Calculated properties

LiUO₃Cl (Imma), ion: O, by: vacancy, directions: 1 by a search for hops corrected in HSE06 (with a learned potential, which alone relaxed some or all structures) -> HSE06 migration energy for vacancy-mediated O diffusion along the most favorable pathway 0.12 eV
Ca₂Sb₂O₇ (Fd3̄m), ion: O, by: vacancy, directions: 1 by HSE06 (on a learned potential's structures, which DFT didn't relax again where its forces were small, with any size correction from that potential's own relaxations, and in HSE06's lattice) (remark: here with no correction for the supercell's size) -> HSE06 migration energy for vacancy-mediated O diffusion along the most favorable pathway 4.42 eV
MgNi₂O₃ (Fm3̄m), ion: O, by: vacancy, directions: 1 by a search for hops corrected in HSE06 (with a learned potential, which alone relaxed some or all structures) (remark: here with no correction for the supercell's size) -> HSE06 migration energy for vacancy-mediated O diffusion along the most favorable pathway 2.70 eV
Al2TeO6 (P-31m), ion: O, by: vacancy, directions: 1 by a search for hops corrected in HSE06 (with a learned potential, which alone relaxed some or all structures) (remark: here with no correction for the supercell's size) -> HSE06 migration energy for vacancy-mediated O diffusion along the most favorable pathway 2.06 eV